{"formula": "a fault with a vector of about [0.6 -0.7 0.5], which began as the Ir-rich antiphase boundary on (2 1 0) with displacement vector 1/2[1 -1 1] in CsCl-type IrAl", "xc": "r²SCAN + Landauer transport", "remark": "this method missed its lab check on pure metals' clean boundaries; it slid to another displacement vector as it relaxed", "specific resistance [fΩ m²]": 5.17, "1 − T̄ (T̄ = mean electron transmission probability) [%]": 61.8, "G/A (Landauer) [×10¹⁵ S/m²]": 0.1195}
{"formula": "organosilicate glass (SiCOH) with CH3/Si = 1 (Si22C22O33H66 model)", "case": "reaction Si-O + HBr → Si-Br + H-O of one molecule with one Si-O bond, representative scissile bond of 1.63 Å, attacked Si center bearing 3 O and 1 C, departing O 2-fold coordinated by Si with a bond angle of 130°", "xc": "r²SCAN+rVV10", "remark": "not checked against measurements; the glass is a bond-switching model", "reactant complex energy with respect to the isolated molecule and the empty glass [eV]": -0.31}
{"formula": "clean GaN(000-1)-(2×2) surface with Ga adatoms", "case": "reaction SiH4(g) → SiH3* + H* (dissociative adsorption; SiH3 goes to the Ga adatom and H to the N rest atom) at an adatom and the nearest rest atom (bare Ga and bare N), surface cell area 1.05 nm²", "xc": "transition-state theory on r²SCAN+rVV10", "remark": "this method missed its lab check on barriers; a lower path may exist", "log10 r (r in s⁻¹ per free site), from the gas phase at 1 Torr and 700 °C": 4.5, "log10 r (r in s⁻¹ per free site), from the gas phase at 1 Torr and 900 °C": 4.3, "log10 r (r in s⁻¹ per free site), from the gas phase at 1 Torr and 1100 °C": 4.3, "lg(k/s⁻¹), adsorbed state → TS, at 700 °C": 11.6, "lg(k/s⁻¹), adsorbed state → TS, at 900 °C": 11.7, "lg(k/s⁻¹), adsorbed state → TS, at 1100 °C": 11.8}
{"formula": "amorphous Al2O3 with 7.2 OH/nm², functionalized by O-H* + WF6 → O-WF5* + HF", "case": "reaction WF5* + H2 → WHF4* + HF, surface cell area 1.11 nm², p = 10 Pa", "xc": "transition-state theory on optB88-vdW//r²SCAN+rVV10", "remark": "not checked against measurements; one patch of a glass that a learned potential made; the precursor's own reaction is doubtful; the slab has a lower form", "Arrhenius Ea of the reaction from the adsorbed state at 250 °C [eV]": 1.77, "log10 of the forward rate constant from the adsorbed state (s⁻¹) at 250 °C": -6.1, "log10 of the back-reaction rate constant in s⁻¹ at 250 °C": 5.4, "EA (Arrhenius) for volatile product desorption at 250 °C [eV]": 0.76, "log10 k_des (k_des in s⁻¹) for the gaseous product at 250 °C": 8.5, "log10 of the reactive sticking probability at 250 °C": -19.3}
{"formula": "single Sn atom on freestanding 1H-MoSe2 monolayer with two adjacent Se column vacancies (four Se atoms missing)", "case": "adatom at its adsorption site, supercell with 77 sheet atoms", "xc": "HSE06+rVV10 on r²SCAN+rVV10 geometries", "E_HOMO vs. vacuum level on the side with the atom [eV]": -5.65, "energy of the lowest unoccupied state referenced to the atom-side vacuum level [eV]": -4.47}
{"formula": "gaseous MoO(acac)2", "case": "name: bis(acetylacetonato)oxomolybdenum", "xc": "ωB97M-V without VV10//ωB97X-D3(BJ)", "remark": "not checked against measurements", "average static electronic dipole polarizability [Å3]": 27.0}
{"formula": "amorphous In-Ga-Zn oxide (In:Ga:Zn = 2:3:1)", "case": "O atom (bonded to 1 In and 2 Ga; 3.00 Å from the defect) at interstitial H (charge -1; as H on metal; nearest metals Zn at 1.6 Å, Ga at 2.6 Å, Ga at 2.7 Å, Ga at 3.1 Å and Ga at 3.1 Å)", "xc": "HSE06 on r²SCAN geometries", "remark": "such values missed their lab check; a learned potential made the glass; usually not the lowest form at this charge", "C_Q(¹⁷O) [MHz]": 4.68}
{"formula": "amorphous indium gallium zinc oxide with an atomic ratio of In:Ga:Zn = 1:3:2", "case": "Ga atom (with a share of the trapped electrons; neighbours O at 1.90, 1.91 and 1.96 Å; nearest metal Zn at 2.43 Å; 1.75 Å from the defect) at an O vacancy holding one H (charge -1; as H on metal; the missing O was bonded to 2 Ga and 1 Zn; nearest metals Zn at 1.2 Å, Ga at 1.8 Å, Ga at 2.2 Å, Zn at 3.1 Å and Zn at 3.6 Å)", "xc": "r2SCAN", "remark": "such values missed their lab check; a learned potential made the glass; metals trap two of the electrons, and in HSE06 such forms are almost never as stable as charge +1; includes a lasting rearrangement of the glass", "⁷¹Ga QCC (C_Q) [MHz]": -29.6, "η (EFG)": 0.46}